Simulation summary

two-step iridium thermal ALD on an Ir(111) substrate with an Ir(hfacac)(CO)2–H2 pulse sequence, doses: 10 Pa for 2 s then 100 Pa for 10 s, with 5 s purges, hfac: hexafluoroacetylacetonate | a mean-field microkinetic model on rev-vdW-DF2 (worse than guessing on published processes) (remark: this model missed its lab check; the model has no sink for the precursor's carbon, so any that stays limits growth; no growth of Ir, with solid C favoured; that may be false, as this functional puts deposition too far uphill) | net Ir deposition per ALD cycle at 100 °C 0.00 atoms/nm²